Simulation summary

formula; space group; system; theory; remark; calculated widest gap in the density of states around EF [eV]
La2FeAlO6; I4/m, tetragonal; zinc replacing iron (Zn_{Fe}), on 1 of 4 sublattice sites; DFT-HSE06; "not the ground state; doubtful"; 1.509
ZnTiF6; P-31c, trigonal; neutral vacant titanium site (Va_{Ti}), 48-atom simulation cell; DFT-HSE06; doubtful; 3.162